We ran DD-RSH-CAM on interstitial Ru (Ru<sub>i</sub>) in c-BN (remark: a lower state may be missing; a charge may not be stable; this method missed its lab check on levels) and found that its emission width at 300 K (hole capture at charge +1) is 0.74 eV.

When a Mo-for-Ga substitution (Mo<sub>Ga</sub>) in beta-Ga<sub>2</sub>O<sub>3</sub> (C2/m, monoclinic) (4i lattice site, nearest-neighbour shell of 4 O atoms, mean separation 1.85 Å) is calculated with DD-RSH-CAM, the emission width at 300 K (electron capture at charge +3) is 0.82 eV.

We ran HSE06 on Ru on Sn's site in rutile SnO2 (P42/mnm) and found that its emission width at 300 K (electron capture at charge +1) is 0.56 eV.

We ran DD-RSH-CAM on interstitial Mo in ScAl7N8 (Cm) (an ordered alloy) (remark: a lower state may be missing; this method missed its lab check on levels) and found that its emission width at 300 K (hole capture at charge +1) is 0.58 eV.